First-principles data

compound	symmetry	functional	remark	mixing energy relative to WN and WP in the P-6m2 structure [meV per atom]
hexagonal W3PN2	No. 190	r2SCAN	doubtful: the cell and its end members may not have kept one structure	259.4